First-principles data

a free-standing (100) film of 7 cation layers cut from body-centred tetragonal (P42/mnm) AlN, indexed on a 5.3 × 5.3 × 3.1 Å cell, bare; r²SCAN+rVV10 (remark: not checked against measurements); average net cation charge from Bader analysis in cation layer 1 from the surface, mean of both surfaces: 2.39 e; average net cation charge from Bader analysis in cation layer 2 from the surface, mean of both surfaces: 2.42 e; average net cation charge from Bader analysis in cation layer 3 from the surface, mean of both surfaces: 2.42 e; average net cation charge from Bader analysis in cation layer 4 from the surface, mean of both surfaces: 2.42 e
unsupported (101) slab of rutile SnO2 (space group P42/mnm) containing 4 cation layers, clean slab; r²SCAN+rVV10 (remark: not checked against measurements); average net cation charge from Bader analysis in cation layer 1 from the surface, mean of both surfaces: 2.47 e; average net cation charge from Bader analysis in cation layer 2 from the surface, mean of both surfaces: 2.59 e
isolated slab with 8 metal-atom layers built from bulk ferroelectric Pca21 ZrO2 in the (110) orientation, P ∥ c, 1 × (O → NH) per face, 37 Å² cell; r²SCAN+rVV10 (remark: not checked against measurements); average net cation charge from Bader analysis in cation layer 1 from the surface, mean of both surfaces: 2.57 e; average net cation charge from Bader analysis in cation layer 2 from the surface, mean of both surfaces: 2.65 e; average net cation charge from Bader analysis in cation layer 3 from the surface, mean of both surfaces: 2.68 e; average net cation charge from Bader analysis in cation layer 4 from the surface, mean of both surfaces: 2.68 e
unsupported (100) slab of rutile TiO2 (space group P42/mnm) containing 6 cation layers, cell: 2×2, cell area: 54 Å², H2O uptake: 8 per face per cell; r²SCAN+rVV10 (remark: not checked against measurements); average net cation charge from Bader analysis in cation layer 1 from the surface, mean of both surfaces: 2.34 e; average net cation charge from Bader analysis in cation layer 2 from the surface, mean of both surfaces: 2.36 e; average net cation charge from Bader analysis in cation layer 3 from the surface, mean of both surfaces: 2.36 e